First-principles data

- cubic Cs2F6Pd (Fm-3m): PBE magnetization M 0.00 μ_B/atom
- tetragonal Co3FeK4O8 (P-4): r²SCAN+U magnetization M 0.06 μ_B/atom
- RbKPd (P63/mmc): r2SCAN magnetization M 0.00 μ_B/atom
- orthorhombic AgGe2RbS5 (P2221): r2SCAN magnetization M 0.00 μ_B/atom
- monoclinic CsIrO4 (C2/c): r2SCAN magnetization M 0.00 μ_B/atom
- AlV(OH)6 (P1): r²SCAN+U+rVV10 (remark: the magnetic order is undecided) magnetization M 0.14 μ_B/atom
- tetragonal tungstic oxide (P4/nmm): r²SCAN+rVV10 magnetization M 0.00 μ_B/atom
- tetragonal Cs2H4Mg (I4/mmm): PBE magnetization M 0.00 μ_B/atom